DFT results

## Pd3Se4(001) surface [C2/m]
RPBE results
specific surface energy: 0.13 J/m^2

## MgNiIn(013) surface [Fddd], no spin
GGA-PBEsol results
specific surface energy: 1.12 J/m^2

## Ag7Cd(100) surface [Fm-3m]
r2SCAN meta-GGA results
specific surface energy: 0.98 J/m^2

## Ba4Ti3O10(010) surface [Fmm2]
r2SCAN+rVV10 results
specific surface energy: 0.57 J/m^2

## Sc3TlN(110) surface [Pm-3m]
r2SCAN+rVV10 results
specific surface energy: 1.99 J/m^2

## Ca3Ir4Ge4(100) surface [I-43m], another cut
GGA-PBEsol results
specific surface energy: 1.50 J/m^2

## Pt9Cu3B5(10-10) surface [P-62m]
r2SCAN meta-GGA results
specific surface energy: 1.62 J/m^2

## TaV2C2(01-18) surface [R-3m]
r2SCAN meta-GGA results
specific surface energy: 2.32 J/m^2

## SnNbO4 [Cm], (100) surface
r2SCAN meta-GGA results
remark: perhaps lowered by a distortion
specific surface energy: 0.67 J/m^2

## 1T-moly disulfide(20-21) surface
r2SCAN+rVV10 results
remark: perhaps lowered by a distortion
specific surface energy: 0.38 J/m^2

## TlAgTe2(102) surface [P4/nmm]
r2SCAN meta-GGA results
remark: perhaps lowered by a distortion
specific surface energy: 0.27 J/m^2

## L12 CrPd3(221) surface
r2SCAN meta-GGA results
specific surface energy: 1.76 J/m^2

## S2O5F2(112) surface [P-42_1c]
r2SCAN+rVV10 results
specific surface energy: 0.13 J/m^2

## AlTi3N2 MAX phase(20-21) surface
r2SCAN meta-GGA results
specific surface energy: 1.91 J/m^2

## Sc3S [Cmcm], (011) surface
r2SCAN+rVV10 results
specific surface energy: 1.29 J/m^2

## Zr2Fe3Al [P63/mmc], (20-21) surface
r2SCAN meta-GGA results
specific surface energy: 2.27 J/m^2

## Zr15ReO32(011) surface [P1]
r2SCAN meta-GGA results
specific surface energy: 1.46 J/m^2

## Hf2NiAl3(10-14) surface [R-3m], no spin
r2SCAN meta-GGA results
specific surface energy: 2.11 J/m^2

## HfTi2N(110) surface [Cmmm]
r2SCAN meta-GGA results
specific surface energy: 2.54 J/m^2

## Ra2AuScO4(100) surface [P4/mmm]
r2SCAN meta-GGA results
specific surface energy: 0.90 J/m^2

## Au9Si2O8(NO3) [P1], (100) surface plane
r2SCAN meta-GGA results
specific surface energy: 0.37 J/m^2

## FePb2(110) surface [I4/mcm]
r2SCAN meta-GGA results
specific surface energy: 0.45 J/m^2

## SmMgPt [P-62m], (10-10) surface
r2SCAN meta-GGA results
specific surface energy: 1.19 J/m^2

## TlAgHgSe3 [Cm], (001) surface
r2SCAN meta-GGA results
specific surface energy: 0.25 J/m^2

## Ir3Si5(100) surface [P2_1/c]
r2SCAN meta-GGA results
specific surface energy: 1.87 J/m^2

## BaHgSe2(111) surface [Pmc2_1]
r2SCAN+rVV10 results
remark: perhaps lowered by a distortion
specific surface energy: 0.58 J/m^2

## Ta8B11(151) surface [Cmcm]
r2SCAN meta-GGA results
specific surface energy: 2.78 J/m^2

## Sc5S6(131) surface [C2/m]
r2SCAN meta-GGA results
specific surface energy: 0.62 J/m^2

## Ba3SrRu2O9 [C2/c], (11-3) surface
r2SCAN+rVV10 results
remark: perhaps lowered by a distortion
specific surface energy: 1.22 J/m^2

## MnGe2Se4 [R-3m], (0001) surface
r2SCAN+rVV10 results
specific surface energy: 0.17 J/m^2

## YPt2B [P6222], (20-21) surface
r2SCAN meta-GGA results
specific surface energy: 1.83 J/m^2

## BaCoSi2(001) surface [Pmmn], no spin
r2SCAN meta-GGA results
specific surface energy: 0.64 J/m^2